Simulation summary

PBE0 run on Sc5YN6 (P4/mmm, no. 123) finished: calculated direct gap Eg,dir = 1.586 eV
DFT-PBEsol run on ZnNi2O4 (Imma, no. 74), uniaxially strained by -2.25% along [100] finished: N(E) within ~0.4 eV of EF = 0.542 states/eV per atom, spin polarization near the Fermi level = 12.54 %, maximum spin magnetic moment on a single atom = 0.980 μ_B, strain energy = 2.221 meV/atom, applied uniaxial stress (σ > 0 for tension) = -3.450 GPa